{"formula": "MgNi4CoO8", "sg": "P-1", "xc": "r²SCAN+U", "me* [mₑ]": 0.91}
{"formula": "Rb2CdPuO6", "sg": "Fm-3m, cubic", "xc": "r2SCAN", "electronic density of states at the Fermi level N(EF) [per eV per atom]": 0.35}
{"formula": "Na2Tl3InI6", "sg": "C2/m, monoclinic", "xc": "r²SCAN+rVV10", "mean net atomic charge of Na from Bader analysis [e]": 0.87, "mean net atomic charge of Tl from Bader analysis [e]": 0.59, "mean net atomic charge of In from Bader analysis [e]": 0.62, "mean net atomic charge of I from Bader analysis [e]": -0.69}
{"formula": "Zr6PdIn", "sg": "I4/mmm, tetragonal", "xc": "r2SCAN", "atomic volume [Å³ per atom]": 21.8}
{"formula": "Li14Mn2S9", "sg": "P-3, trigonal", "xc": "r2SCAN", "T_ord (mean field) [K]": 2.8, "θCW [K]": -8.3, "bandwidth of the spin-wave dispersion [meV]": 0.48}
{"formula": "Sc2Pd9Zn", "sg": "P4/mmm, tetragonal", "xc": "r2SCAN", "calculated band gap [eV]": 0.00}
{"formula": "YAg6In6", "sg": "Immm, orthorhombic", "xc": "r2SCAN", "volume-normalized absorption cross section of a small nanosphere in water (400–700 nm) [μm²/μm³]": 12, "volume-normalized absorption cross section of a small nanosphere in water (700–1350 nm) [μm²/μm³]": 3.6}
{"formula": "LaPN2", "sg": "C2/c, monoclinic", "xc": "r2SCAN", "K/G": 2.82, "vl [km/s]": 5.13, "S-wave velocity VS [km/s]": 2.52, "mean sound speed [km/s]": 2.83, "Debye temperature θD [K]": 324, "theoretical minimum κL [W/(m·K)]": 0.84}